| Compound | Case | Functional | Remark | ¹⁷O C_Q [MHz] |
|---|---|---|---|---|
| amorphous InGaZnO4 | O atom (bonded to 1 In, 1 Ga and 1 Zn; 3.21 Å from the defect) at an O vacancy holding two H (charge 0; as two H on metals; the missing O was bonded to 2 In and 1 Zn; nearest metals In at 2.0 Å, In at 2.4 Å, Zn at 3.2 Å, Ga at 3.3 Å and Ga at 3.6 Å) | LAK on r2SCAN geometries | such values missed their lab check; a learned potential made the glass | 4.99 |